Calculated properties

Th4Si3S (space group I4/mmm) was studied in r²SCAN, where its volume-normalised absorption cross-section of a small spherical particle in water over 400–700 nm equals 14 μm²/μm³ and its volume-normalised absorption cross-section of a small spherical particle in water over 700–1350 nm equals 7.2 μm²/μm³.